Calculated properties

orthorhombic In2SnSe in Pmn21, #31 by DFT (PBEsol) -> energy per atom referenced to the I-42d atomic arrangement 20.68 meV per atom
tetragonal AgAlSe2 in P-4m2, #115 by AM05 (remark: doubtful: it includes the strain energy of another functional's geometry) -> energy per atom referenced to the I-42d atomic arrangement 30.62 meV per atom
orthorhombic CdSnAs2 in Pmm2, #25 by r2SCAN meta-GGA -> energy per atom referenced to the I-42d atomic arrangement 24.38 meV per atom
orthorhombic MgHgTe2 in Aem2, #39 by DFT-LDA -> energy per atom referenced to the I-42d atomic arrangement -2.081 meV per atom
orthorhombic CdZnTe2 in Pmn21, #31 by r2SCAN meta-GGA -> energy per atom referenced to the I-42d atomic arrangement 4.777 meV per atom
rhombohedral Al2PAs in R3m, #160 by PBEsol+D3(BJ) (remark: doubtful: it includes the strain energy of another functional's geometry) -> energy per atom referenced to the I-42d atomic arrangement 6.539 meV per atom
triclinic Al2PSb in P1, #1 by r2SCAN meta-GGA -> energy per atom referenced to the I-42d atomic arrangement 27.45 meV per atom